Simulation summary

When SiMe3(OEt) adsorbed on bare Ru(0001) (coverage 0.99 per nm², intact) is calculated with rev-vdW-DF2 (remark: at best metastable, as a reacted form is lower in r2SCAN+rVV10), the d_min(O_ads-Ru_surf) is 2.40 Å.